- K2CuAs (space group Cmcm): r2SCAN maximum n-type power factor along the best axis at 600 K (τ = 10 fs) 29.2 μW/(cm K²), maximum p-type power factor along the best axis at 600 K (τ = 10 fs) 42.4 μW/(cm K²), conductivity mass for n-type doping of 10²¹ cm⁻³ at 600 K 0.68 m_e, inertial (conductivity) effective mass at 10²¹ holes/cm³ and 600 K 4.61 m_e, n-type Fermi surface complexity factor Nv*K* (10²¹ cm⁻³, 600 K) 2.0
- RbCuTe (space group Pmma): r2SCAN maximum n-type power factor along the best axis at 600 K (τ = 10 fs) 25.9 μW/(cm K²), maximum p-type power factor along the best axis at 600 K (τ = 10 fs) 49.8 μW/(cm K²), n-type conductivity mass at 600 K and a doping level of 10²⁰ cm⁻³ 0.38 m_e, transport effective mass of holes for p = 10²⁰ cm⁻³ at 600 K 0.95 m_e, Fermi surface complexity factor at 600 K for an electron concentration of 10²⁰ cm⁻³ 1.5, complexity factor Nv*K* at a hole doping level of 10²⁰ cm⁻³ and T = 600 K 2.1
- praseodymium trihydride (space group I4/mmm): r2SCAN (remark: 4f levels left out) maximum n-type power factor along the best axis at 600 K (τ = 10 fs) 87.3 μW/(cm K²), maximum p-type power factor along the best axis at 600 K (τ = 10 fs) 43.2 μW/(cm K²), n-type conductivity mass at 600 K and a doping level of 10²⁰ cm⁻³ 0.26 m_e, transport effective mass of holes for p = 10²⁰ cm⁻³ at 600 K 0.58 m_e, dual-sign Seebeck coefficient at 600 K -73 uV/K